Calculated properties

Sc₃AlB₂N₆ (Cm) was studied in GGA-PBE, where its mean electron effective mass equals 1.84 electron masses.